* NaAlAsO₄F (C2/c), neutral V(F), periodic cell with 32 atoms: r²SCAN largest displacement of a host atom 0.049 Å
* CaY₂Rh₉ (C2/m), neutral Cᵢ, periodic cell with 36 atoms: r²SCAN largest displacement of a host atom 0.601 Å